First-principles data

Ga-doped diamond (Fd-3m) with [Ga] = 1.4×10²¹ cm⁻³ (0.781 at.% on C sites), neutral dopants on a regular lattice, r2SCAN cell of the dopant-free crystal, SOC off
functional: DFT-r2SCAN
remark: not checked against measurements; its carriers are neither clearly free nor bound; the valence band edge is ill-defined
theoretical average energy above E_v of the dopant-induced gap band in the minority-spin channel: 0.33 eV
theoretical lower edge of the minority-spin impurity band in the gap relative to the VBM: 0.14 eV
theoretical minority-spin in-gap impurity band maximum above the valence band edge: 0.60 eV
occupancy of the minority-spin in-gap impurity band: 62 %
Ga site-projected character of the minority-spin impurity band (IB) within the bandgap: 20 %
in-gap IB weight on the NN atoms of Ga (minority spin, ↓): 29 %